DFT results

Formula, System, Functional, Remark, "Core-level N 1s binding energy (from the vacuum level of the adsorbate-free surface, calibrated to one measured line) [eV]"
"InGaZnO4 (amorphous, 6.9 surface OH per nm²)", "N atom (in C6H19N3OTa; bonded to 2 C and Ta; one of 2 alike) of the adsorbed product of the step O-Ta(NMe2)4* + H2O → O-Ta(NMe2)3(OH)* + HNMe2 (earlier: Ta(NMe2)5 binds at O-H and loses NMe2 as HNMe2), coverage = 0.86/nm2", r2SCAN ΔSCF on r2SCAN+rVV10 geometries, "its lab check passed, but had no case like this; one small patch, and a learned potential made the glass; the surface is metastable, as it has a lower form; the product may have lower forms", 402.69
"hydroxylated monoclinic ZrO2(-111), with 4.5 bridging OH per nm²", "N atom (in C16H41HfN4; bonded to 2 C and Hf; N-C 1.45 to 1.46 Å, N-Hf 2.06 Å; one of 2 alike) of reacted Hf(NEt2)4 (turned into C16H41HfN4 (with H from the slab, on O)), coverage 0.56 per nm²", HSE06 ΔSCF on r2SCAN+rVV10 geometries, "its lab check passed, but had no case like this; other products may be lower", 401.91